Computed values

Q: What does GGA-PBEsol give for Nb₅V₅Pd₂ (Pmmm) (superlattice with 1/1 periodicity)?
A: The E_f is -0.02 eV atom⁻¹.

Q: What does RPA@r2SCAN give for MoRuSi (P-6m2)?
A: The E_f is -0.30 eV atom⁻¹.

Task: estimate the r²SCAN result for SrNiPdGaSi (Pma2) (2 + 2 superlattice).
Answer: E_f -0.63 eV atom⁻¹

Q: What does PET-OMat-S (machine-learned potential) give for Au6CuPdIn2 (P3m1) (2 + 2 superlattice)?
A: The E_f is -0.07 eV atom⁻¹.

Q: What does PET-OMat-S (machine-learned potential) give for PuSn₂ (P6/mmm)?
A: The E_f is -0.29 eV atom⁻¹.

Task: estimate the r2SCAN-L result for FeNiCo₆Al₄ (Pmmm) (superlattice with 1/1 periodicity) (remark: doubtful: it includes the strain energy of another functional's geometry).
Answer: E_f -0.39 eV atom⁻¹

Q: What does PET-OMat-S (machine-learned potential) give for CoNiFeCu (Pmn2₁) (superlattice with 2/2 periodicity)?
A: The E_f is 0.07 eV atom⁻¹.

Q: What does PET-MAD-S 1.6 (machine-learned potential) give for Hf₃Ti₃Te₄Se₂ (R32) (superlattice with 1/1 periodicity)?
A: The E_f is -0.88 eV atom⁻¹.

Q: What does GAM give for Ti₄CoCuAl₄ (P4mm) (superlattice with 2/2 periodicity)?
A: The E_f is -0.35 eV atom⁻¹.

Task: estimate the TM result for Li₄SiGeTe₆ (Pmm2) (superlattice with 2/2 periodicity) (remark: doubtful: it includes the strain energy of another functional's geometry).
Answer: E_f -0.50 eV atom⁻¹

Task: estimate the PET-OMat-S (machine-learned potential) result for AgAuAl₂S₄ (P3m1) (superlattice with 3/3 periodicity).
Answer: E_f -0.62 eV atom⁻¹

Task: estimate the PET-MAD-S 1.6 (machine-learned potential) result for Ta2Te2Se3S3 (C2) (2 + 2 superlattice).
Answer: E_f -0.55 eV atom⁻¹